Calculated properties

Ti$_3$C$_2$Cl$_2$/InSe monolayer
functional: r²SCAN+rVV10
W$_{ad}$ (unrelaxed): 0.217 J/m2
interlayer distance: 3.419 angstrom
contact work function: 4.551 eV
vacuum level shift on adding the 2D layer: 0.068 eV

monolayer TiS3 on W(110)
functional: r²SCAN+rVV10
remark: the sheet didn't stay whole
W$_{ad}$ (unrelaxed): 5.802 J/m2
interlayer distance: 1.873 angstrom
contact work function: 4.976 eV
vacuum level shift on adding the 2D layer: -0.148 eV